DFT results

formula & space group & system & functional & remark & defect formation energy [eV] \\
\hline
TiNbSi2As2 & P4mm & neutral Nb-on-Ti antisite, 24-atom cell, from the pure elements & TM & doubtful: it includes the strain energy of another functional's geometry & 0.04 \\
Cu1 In5 Y1 & #123 & neutral vacancy on the Y sublattice (V_{Y}), 28-atom cell, chemical potentials of the pure elements & r²SCAN & doubtful & 2.08 \\
Cd2Sn2PSb3 & C2 & neutral Sn vacancy, 32-atom cell, from the pure elements & rev-vdW-DF2 & doubtful: it includes the strain energy of another functional's geometry & 0.89 \\
C2 Ca1 Ru2 & #139 & neutral vacancy on the Ca sublattice (V_{Ca}), 25-atom cell, chemical potentials of the pure elements & HSE06 & doubtful: it includes the strain energy of another functional's geometry & 2.77 \\
Ta3Ru2Al & P4/mmm & neutral Al vacancy, 24-atom cell, from the pure elements & PBEsol & - & 2.99 \\
SrZn3Ga & I4mm & neutral Sr vacancy, 25-atom cell, from the pure elements & r2SCAN+SOC & doubtful: it includes the strain energy of another functional's geometry & 3.30 \\
Al2 Co2 Cu2 Hf1 Ti1 & #115 & neutral antisite Ti on the Cu sublattice (Ti_{Cu}), 32-atom cell, chemical potentials of the pure elements & PBEsol & - & 0.23 \\
Al6 Cu1 Ni1 Pt2 & #156 & neutral vacancy on the Al sublattice (V_{Al}) (next to 3 Ni and 3 Pt), 30-atom cell, chemical potentials of the pure elements & PET-MAD-S 1.6 (machine-learned potential) & - & 2.55 \\